First-principles data

With r2SCAN+rVV10, we obtain for a 6-layer stack of MoS2 in AbA BcB CaC AbA CaC AbA stacking (sites lettered from the bottom, anions in capitals) (remark: not checked against measurements) a ⟨φ⟩_5 − ⟨φ⟩_4 (layer averages of the electrostatic potential at the atoms, numbered from the lowest layer) of 53.6 mV, a net electron transfer from layer 4 to the overlying layer 5 of -1.79 ×10¹² cm⁻², a ⟨φ⟩_6 − ⟨φ⟩_5 (layer averages of the electrostatic potential at the atoms, numbered from the lowest layer) of -61.4 mV and a net electron transfer from layer 5 to the overlying layer 6 of 1.84 ×10¹² cm⁻².